Computed values

formula & space group & case & method & initial modulus of elasticity [GPa] \\
\hline
TaAl3 & I4/mmm & D022 structure, in tension along [111], other stresses relaxed & r²SCAN & 281 \\
ZrO2 & P21/c & baddeleyite structure, axes a < b < c, β = 99°, in tension along [001], other stresses relaxed & r²SCAN & 170 \\
Mo₃Al & Pm3̄n & Cr₃Si-type, uniaxial tension along [110], other stress components relaxed & r²SCAN & 310 \\